We ran DD-PBE0 on HSE06 geometries on Cd on Ge's site in rutile GeO2 (P42/mnm) (charge -1, spin 1/2, about D2h symmetry, nucleus: Ge with 6 O at 1.87 to 1.91 Å, 5.76 Å from the atom with the most spin, mean of 2 alike) (remark: the isotropic part lacks core polarization) and found that its isotropic ⁷³Ge hyperfine constant is 1.18 MHz and its b(⁷³Ge) (hyperfine tensor with A∥ = a + 2b) is -0.02 MHz.

We ran r²SCAN on an O atom (bonded to 3 In and 1 Zn; 3.26 Å from the defect) at an O vacancy holding one H (charge -1; as H on metal; the missing O was bonded to 3 In and 1 Zn; nearest metals Zn at 1.7 Å, In at 1.9 Å, In at 2.7 Å, Zn at 3.1 Å and In at 3.2 Å) in amorphous indium gallium zinc oxide with an atomic ratio of In:Ga:Zn = 5:1:6 (remark: not checked against measurements; a learned potential made the glass; metals trap two of the electrons, and in HSE06 such forms are almost never as stable as charge +1; without the cell's charged background, about 0.2 eV higher per unit of positive charge; with the core hole its sign may differ) and found that its initial-state O 1s core-level shift (CLS) from the mean O binding energy in the defect-free film is 0.21 eV and its ΔE_B(O 1s, initial state) with respect to the same site in the defect-free cell is -0.25 eV.

When heavily selenium-doped 3C-SiC (F-43m, doping concentration 3.0×10²¹ cm⁻³, 6.25% C-site substitution) (neutral dopants in a periodic supercell, undoped r2SCAN lattice parameters, without SOC) is calculated with HSE06 on r2SCAN geometries (remark: not checked against measurements), the conduction band edge shift ΔE_c on doping (lowest split level) is -1.458 eV, the unfolded spectral weight of the lowest component of the split conduction band minimum is 32 %, the dopant-induced shift of the second-lowest CBM sublevel is 0.029 eV and the spectral weight of the second-lowest CBM-derived level is 66 %.

When Ba on C's site in C (Fd-3m) (charge -2, no free-carrier scattering, 1e20 defects/cm³) is calculated with PBEsol (partly with r2SCAN force constants) + T-matrix and Boltzmann transport (remark: the same calculation in r2SCAN missed its lab check on dopants that give free carriers; from a small supercell, whose images affect the defect strongly), the lattice thermal conductivity κ_L at 200 K is 484 W/(m·K), the lattice thermal conductivity κ_L at 400 K is 361 W/(m·K) and the lattice thermal conductivity κ_L at 600 K is 330 W/(m·K).

We ran HSE06 on Ca on Ga's site next to Ca on Ga's site in wurtzite GaN (P63mc) (charge -1, spin 1/2, about Cs symmetry, nucleus: Ca with 4 N at 2.20 to 2.24 Å, part of the defect, 2.24 Å from the atom with the most spin) (remark: the isotropic part lacks core polarization) and found that its a_iso for calcium-43 is -17.6 MHz and its anisotropic ⁴³Ca hyperfine constant b (A∥ = a + 2b) is -5.85 MHz.

We ran r2SCAN+rVV10 on the reaction Al-O + NH3 → Al-NH2 + H-O of one molecule with one Al-O bond in LaAlO3 with an amorphous structure (at the bond with the lowest-energy activated complex found) (remark: barely checked against measurements; a learned potential made the glass; probably about 0.2 eV too low, to judge by coupled cluster on molecules; the search is unsure in glasses with a metal) and found that its barrier to reaction from the molecule's energetically most favourable state beside the bond is 0.88 eV.

When SiFI3* → SiFI2* + I* on the Mo/Si-terminated (110) surface of tetragonal MoSi2 is calculated with RPBE//rev-vdW-DF2 (remark: it probably has a faster way to split), the E_a from the adsorbed reactant is 0.30 eV and the transition-state energy relative to the gas-phase reactant is -1.16 eV.

When the etch step (*N)2(*NH)SiF + HF(g) + H2O(g) → (*N)(*NH)SiF2 + *NH + H2O(g) (HF breaking the Si-N back bond (to *N), with H2O as the proton's relay) on NH2/NH-terminated β-Si3N4(0001) (6.0 and 6.0 nm⁻², respectively) (1.50 nm^2 surface supercell) is calculated with RPBE//r2SCAN+rVV10 (remark: not checked against measurements), the coadsorption energy of the two molecules before reaction (negative = bound) is -0.60 eV, the overall reaction energy, separated reactants to separated products is 0.87 eV, the minimum ΔE_rxn over the sites sampled (separated reactants → separated products) is 0.13 eV and the energy of reaction from the isolated reactants to the adsorbed products, without desorption is 0.69 eV.